Simulation summary

PBEsol predicts that cadmium bismuth phosphide (CdBiP) (I2₁2₁2₁, no. 24) has a density of states within about 0.2 eV of the Fermi level of 0.039 states/eV per atom.
PBEsol predicts that thallium vanadium fluoride (Tl₂VF₆) (Fm3̄m, no. 225) (uniaxial strain ε = +0.8% along [111]) (remark: without LO-TO splitting) has a highest zone-center phonon of 580 cm-1.